AlCr₂MnSe₆ [R3], at 600 K / r²SCAN / median mean free path Λ of thermal energy carriers: 17 nm / median vg (heat carriers): 2.4 km s⁻¹ / median phonon lifetime (heat-carrying modes): 6.0 ps